Compound, System, Method, Remark, Most stable charge state over the full EF range of the a-In3GaZn2O8 bandgap [e]
sodium interstitial close to the amorphous HfO2/amorphous In3GaZn2O8 interface, "0.5 Å into the amorphous In3GaZn2O8 from interface 2, bonded to 5 O + 1 Zn at charge +1", DFT-HSE06, one site in one model; shallow levels aren't counted; includes a wider rearrangement of the stack, 1